{"formula": "gaseous AlMe(NHtBu)", "case": "name: (tert-butylamido)(methyl)aluminium", "xc": "ωB97M-V//ωB97X-D3(BJ)", "E(cation//cation) − E(cation//neutral) [eV]": -1.20, "change in anion energy upon geometry optimization from the neutral structure [eV]": -0.31}
{"formula": "gaseous Te(NMe2)2", "case": "name: bis(dimethylamido)tellurium", "xc": "ωB97M-V//ωB97X-D3(BJ)", "E(cation//cation) − E(cation//neutral) [eV]": -0.81}
{"formula": "gaseous Ru(NMe2)2", "case": "name: bis(dimethylamido)ruthenium", "xc": "ωB97M-V//ωB97X-D3(BJ)", "E(cation//cation) − E(cation//neutral) [eV]": -0.24}
{"formula": "gaseous RuMeF2", "case": "name: difluoro(methyl)ruthenium", "xc": "ωB97M-V//ωB97X-D3(BJ)", "remark": "a ground state's spin is unsure", "E(cation//cation) − E(cation//neutral) [eV]": -0.11}